First-principles data

a-Ga₂O₃, Ga atom (bonded to 4 O at 1.81 to 1.89 Å), quenched sample no. 7, free of defects by r2SCAN with semicore states (remark: such values missed their lab check; a learned potential made the glass) -> C_Q (e²qQ/h) of ⁷¹Ga 22.1 MHz
GaSb(110) surface without adsorbates, reaction GaCl3(g) → GaCl2* + Cl* (dissociative adsorption; GaCl2 goes to the Sb atom and Cl to the Ga atom) at two bonded surface atoms (bare Ga and bare Sb), 1.58 nm² surface cell by transition-state theory on RPBE//r2SCAN+rVV10 (remark: r2SCAN+rVV10 missed its lab check on barriers) -> log10[k(400 °C)/s⁻¹], starting from the adsorbed state 8.1, log10[k(550 °C)/s⁻¹], starting from the adsorbed state 9.0, log10[k(700 °C)/s⁻¹], starting from the adsorbed state 9.6
orthorhombic iridium monosilicide [Pnma, #62], Cd diffusion by exchange with a vacancy, substitutional on the Si site, paired with a Si vacancy, b < a < c setting by r²SCAN (remark: not checked against measurements) -> Eb(solute–vacancy), with Eb > 0 for attraction 0.51 eV
aminated m-HfO₂(001) (bridging NH₂: 3.8 nm⁻², bridging OH: 3.8 nm⁻²), band of the O-H stretch of hydrogen-bonded OH bonded to two Hf (the lower in wavenumber of 2 such; one mode per cell) at the reacting site after the step N-H* + MoO2Cl2 → N-MoO2Cl* + HCl, cell area 1.1 nm² by GGA-PBEsol (remark: not checked against measurements; the product may have lower forms) -> absolute IR intensity A per cell (E-field perpendicular to the surface) 1.4 km/mol
an antiparallel bilayer of CdI2-type ZnBr2 on SnS2 midway between AbC AcB and AbC BaC stacking, sites lettered from the bottom, anions in capitals, strained to a common lattice by r2SCAN+rVV10 (remark: not checked against measurements) -> energy referenced to the AbC AcB stacking order 12.98 meV per unit cell, interlayer spacing d (between the facing atomic planes) 3.310 angstrom, electrostatic potential of the top vacuum region relative to the bottom one 78.6 mV
a-In–Ga–Zn–O with cation ratio In:Ga:Zn = 5:1:6, O atom (bonded to 1 In and 3 Zn; 3.01 Å from the defect) at an O vacancy holding one H (charge -1; as H on metal; the missing O was bonded to 2 In and 1 Ga; nearest metals Ga at 1.6 Å, In at 1.7 Å, In at 2.4 Å, Zn at 3.3 Å and Zn at 3.7 Å) by r²SCAN (remark: such values missed their lab check; a learned potential made the glass; it may ionize in a larger cell; metals trap two of the electrons, and in HSE06 such forms are almost never as stable as charge +1) -> ¹⁷O QCC (C_Q) 2.69 MHz, asymmetry parameter of the nuclear quadrupole interaction 0.14
rhombohedral indium gallium zinc oxide [R3m, #160], Sn atom occupying a Zn lattice site (Sn_Zn), modeled as ordered, q = +2 defects at 1E20/cm³, no phonon scattering by electrons or holes by PBEsol (partly with r2SCAN force constants) + T-matrix and Boltzmann transport (remark: the same calculation in r2SCAN missed its lab check on dopants that give free carriers; the real, disordered material conducts heat much less well) -> average mass-only phonon-defect scattering rate at 1.5 THz 0.58 ns⁻¹
TiO₂ (amorphous), reaction Ti-O + CH3OH → Ti-OCH3 + H-O of one molecule with one Ti-O bond, for one representative 1.95 Å Ti–O bond, attacked Ti coordinated by 6 O, leaving O by 3 Ti, at 107° and 135° to the breaking bond by rev-vdW-DF2 on r2SCAN+rVV10 geometries (remark: not checked against measurements; a learned potential made the glass; other bonds change too; the search is unsure in glasses with a metal) -> pre-reactive complex energy relative to the separated reactants (free molecule and empty glass) 2.99 eV
Ga_Si near the Si₃N₄/GaN heterointerface on the polar faces, 1.7 Å into amorphous Si₃N₄ from interface 1 (Ga face, (0001), of GaN), site bonded to 4 N by HISS (remark: one site in one model; involves a charge at which the stack's own anions bond to each other; the same calculation in HSE06 missed its lab check) -> disproportionation energy U_eff for 2 D^q → D^(q+1) + D^(q−1), q = 0 0.66 eV
polar o-HfO₂ with 6.25% of the cations replaced by Lu and 1.56% of the O sites left vacant as compensation, (111) film with εxx = εyy = +2% in the film plane, one Hf₃₀Lu₂O₆₃ SQS supercell, homogeneous reversal via space group Pbcm, O atoms traversing the cation planes by LDA (remark: the same calculation in r2SCAN+rVV10 missed its lab check; real films switch at far lower fields) -> intrinsic coercive field for forward switching, from the steepest slope of the energy path 21.8 MV/cm, Ec,int from the path's maximum slope, backward direction 20.6 MV/cm
monoclinic BiSbTe₃ [P2/m, #10], Sn atom occupying a Bi lattice site (Sn_Bi), ordered compound, μi set to the pure elements by rev-vdW-DF2 with HSE06 band edges (remark: an unsure finite-size correction; not checked against measurements) -> formation energy for EF in the middle of the band gap -0.11 eV, most stable charge state with the Fermi level at midgap -1 e
cubic GaAl₃P₄ [P4̄3m, #215], Cd atom occupying an Al lattice site (Cd_Al), ordered alloy by r²SCAN -> Bader charge on Cd for defect charge state q = 0 0.60 e, Bader charge on Cd for defect charge state q = -1 0.59 e
Zn substituting for Ir at the Σ3 (112)[1-10] symmetric tilt grain boundary in CsCl-type IrAl, one solute atom per 0.88 nm² by RPBE (remark: not checked against measurements) -> Rice-Wang embrittlement energy per solute atom, signed negative for embrittlers and positive for cohesion enhancers, solute at its lowest-energy site on either fracture surface -1.48 eV
bare, unpassivated (110) GaAs, C atom (bonded to 3 H and N; one of 8 alike) of intact adsorbed Ti(NMe2)4, surface concentration Γ = 0.74 nm⁻² by r2SCAN on r2SCAN+rVV10 geometries -> Bader atomic charge q(C) in the electronic ground state 0.31 e, QTAIM charge of C in the presence of the core hole, including the hole's charge -0.76 e, increase in the adsorbate's Bader electron population with the core hole (an overestimate of the charge transfer) 0.28, spread of the C 1s initial-state shifts across like atoms (highest minus lowest) 0.37 eV
near-interface V_O in a HfO₂/SiO₂/Si(001) heterostructure, 0.3 Å into the Si from interface 1, the upper (001) face of Si against SiO2, total charge 0, reaction: Si-Si + H2O → Si-OH + H-Si by HISS (remark: one path at one site in one model; the molecule starts bonded to another atom; not checked against measurements) -> relative energy of the initial state (zero: separated neutral site and H₂O gas molecule) -1.57 eV
indium gallium oxide (amorphous, 2 In per 1 Ga), Ga atom (neighbours O at 1.82, 1.82, 1.85 and 1.95 Å; nearest metal In at 3.04 Å; 3.04 Å from the defect) at interstitial H (charge +1; as a hydroxyl; nearest metals In at 2.5 Å, In at 2.5 Å, In at 2.6 Å, In at 2.9 Å and Ga at 3.0 Å) by LAK on r2SCAN geometries (remark: such values missed their lab check; a learned potential made the glass) -> C_Q (e²qQ/h) of ⁷¹Ga -25.8 MHz, asymmetry parameter of the nuclear quadrupole interaction 0.73
indium zinc oxide (amorphous, 1 In per 2 Zn), Zn atom (neighbours O at 1.97, 1.97 and 1.97 Å; H at 1.73 Å; nearest metal In at 3.00 Å; 1.73 Å from the defect) at an O vacancy with two H 4.3 Å away (charge 0; as two H on metals; the missing O was bonded to 4 In; the metals nearest to the vacant site are In at 2.2 Å, In at 2.7 Å, In at 2.7 Å, In at 2.9 Å and Zn at 3.0 Å) by LAK on r2SCAN geometries (remark: such values missed their lab check; a learned potential made the glass; includes a lasting rearrangement of the glass) -> nuclear quadrupole coupling constant C_Q of ⁶⁷Zn 16.4 MHz, asymmetry parameter of the nuclear quadrupole interaction 0.65
gaseous MoOBr3, name: tribromooxomolybdenum by binary-encounter-Bethe (BEB) theory on G0W0 levels//ωB97X-D3(BJ) (remark: not checked against measurements) -> ⟨σ_ion v⟩ for Maxwellian electrons at kT_e = 2 eV 5.2e-16 m³/s, ⟨σ_ion v⟩ for Maxwellian electrons at kT_e = 3 eV 4.4e-15 m³/s, ⟨σ_ion v⟩ for Maxwellian electrons at kT_e = 5 eV 2.8e-14 m³/s, ⟨σ_ion v⟩ for Maxwellian electrons at kT_e = 10 eV 1.4e-13 m³/s
ScAl7N8 [Cm], interstitial Ta, an ordered alloy by HSE (remark: a lower state may be missing; spin-orbit coupling matters here, and is left out; less sure for a partly filled d or f shell; the host's gap may be too narrow; this method missed its lab check) -> double donor level (2+/1+) below Ec 2.14 eV
otherwise clean Si(001)-2×1, band of the bend of SiH bonded to three Si (4 modes per cell) at the reacting site before the step H* + H* → H2(g) (at the two atoms of one dimer (Si-H and Si-H)), 2.4 nm² cell by rev-vdW-DF2 (remark: not checked against measurements) -> absolute IR intensity A per cell (E-field perpendicular to the surface) 0.3 km/mol
pristine Cu(111) surface, reaction GeH4 → GeH3* + H* (dissociative adsorption), 0.88 nm² surface cell by r2SCAN+rVV10 (remark: not checked against measurements) -> precursor-state adsorption energy before reaction (negative = bound) -0.40 eV, energy change on going from the separated reactants to the product -1.18 eV
H₂PO₄⁻-mediated Si–N bond breaking in the Si(OH)F₂-NHSiH₃ cluster model of silicon nitride in water, 3 extra explicit H2O, [etchant] = 1 M, associative pathway by r2SCAN-D4/SMD//B3LYP-D4 (remark: this method missed its lab check; ωB97M-V's Si-N barriers are far below those from measured etch rates) -> Gibbs energy of activation at 25 °C taken as the largest increase from the reactants or any preceding minimum 13.0 kJ mol⁻¹, log₁₀(k_TST/s⁻¹) per bond (25 °C, [etchant] = 1 M) 10.5
Pca2₁ Hf₀.₅Zr₀.₅O₂ with Si on 3.12% and Ce on 3.12% of the cation sites, unstressed, a single quasi-random Hf₁₅Zr₁₅SiCeO₆₄ supercell, uniform P reversal in which polar and spacer layers trade places by r2SCAN+rVV10 (remark: not checked against measurements; another path to the same state is lower) -> transition-state energy for polarization switching, relative to the initial polar state 81.4 meV per formula unit
indium gallium oxide (amorphous, 1 In per 2 Ga), O atom (bonded to 2 In and 1 Ga; 2.34 Å from the defect) at an O vacancy (charge +2; the missing O was bonded to 2 In and 1 Ga; nearest metals In at 2.1 Å, Ga at 2.2 Å, In at 2.5 Å, In at 2.9 Å and In at 3.1 Å) by HSE06 on r2SCAN geometries (remark: such values missed their lab check; a learned potential made the glass; includes a lasting rearrangement of the glass) -> ¹⁷O QCC (C_Q) 5.92 MHz